crystal, space group, system, method, remark, isotropic ¹⁷⁷Hf hyperfine coupling a [MHz], axial ¹⁷⁷Hf hyperfine coupling b (A∥ = a + 2b) [MHz]
monoclinic hafnium oxide, P21/c, "silicon replacing hafnium (Si_Hf), charge +1, spin 1/2, about C1 symmetry, nucleus: Hf with 7 O at 2.05 to 2.23 Å, 2.19 Å from the atom with the most spin", r2SCAN on HSE06 geometries, the isotropic part lacks core polarization, -9.59, 0.33
hafnium silicate (HfSiO4), I41/amd, "oxygen vacancy (V_O), charge -1, spin 1/2, about Cs symmetry, nucleus: Hf with 7 O at 2.11 to 2.26 Å, 3.36 Å from the atom with the most spin", DD-PBE0 on HSE06 geometries, "hardly checked against measurements for such a metal; this charge is never the stable one; the orbital term is left out, and may be large; the isotropic part lacks core polarization", 70.2, 8.68